DFT results

- ScNaS<sub>2</sub> (P3m1): HSE06+BSE binding energy E<sub>bind</sub> of the lowest momentum-direct exciton 0.405 eV, strong optical absorption onset E<sub>onset</sub> at 10 μm⁻¹ 2.871 eV, R at 589 nm 21.62 %, refractive index at a wavelength of 589 nm 2.738
- rutile-type ZrO<sub>2</sub>: HSE06+BSE binding energy E<sub>bind</sub> of the lowest momentum-direct exciton 0.487 eV, index of refraction n at a wavelength of 589 nm accounting for electron-hole attraction 2.193 [lab value: ZrO2 (phase not stated): refractive index = 2.19]
- rock-salt KBr (Fm-3m): G0W0+BSE binding energy E<sub>bind</sub> of the lowest momentum-direct exciton 0.867 eV, E<sub>opt</sub> (first bright exciton) 6.525 eV, index of refraction n at a wavelength of 589 nm accounting for electron-hole attraction 1.656 [lab value: exciton binding energy = 0.7 eV, refractive index = 1.52 (infrared window material)]
- RbCsC<sub>2</sub>N<sub>2</sub> (Pc), 2/2 superlattice: HSE06+BSE binding energy E<sub>bind</sub> of the lowest momentum-direct exciton 2.382 eV, E<sub>opt</sub> (first bright exciton) 4.572 eV, strong optical absorption onset E<sub>onset</sub> at 10 μm⁻¹ 4.492 eV, R at 589 nm 6.185 %, refractive index at a wavelength of 589 nm 1.662
- TiMgO<sub>3</sub> (Cmcm): HSE06+BSE binding energy E<sub>bind</sub> of the lowest momentum-direct exciton 0.554 eV, index of refraction n at a wavelength of 589 nm accounting for electron-hole attraction 2.385 [lab value: TiMgO3 (geikielite (hexagonal), R-3): refractive index = 2.19 (mean index)]
- TaGdO<sub>4</sub> (P2/c): HSE06+BSE (remark: doubtful) binding energy E<sub>bind</sub> of the lowest momentum-direct exciton 0.991 eV, index of refraction n at a wavelength of 589 nm accounting for electron-hole attraction 2.146
- wolframite-type ScNbO4 (P2/c): HSE06+BSE binding energy E<sub>bind</sub> of the lowest momentum-direct exciton 0.639 eV, E<sub>opt</sub> (first bright exciton) 4.728 eV, index of refraction n at a wavelength of 589 nm accounting for electron-hole attraction 2.340
- NbTaK<sub>2</sub>O<sub>6</sub> (R3m), 2/2 superlattice: HSE06+BSE binding energy E<sub>bind</sub> of the lowest momentum-direct exciton 0.528 eV, R at 589 nm 15.83 %, refractive index at a wavelength of 589 nm 2.321 [lab value: KTa0.5Nb0.5O3 (alloy): refractive index = 2.275 (film, at 488 nm)]